Calculations on niobium iron boride (Nb3Fe20B6) [Fm-3m] with r2SCAN yield a theoretical energy gap of 0.00 eV.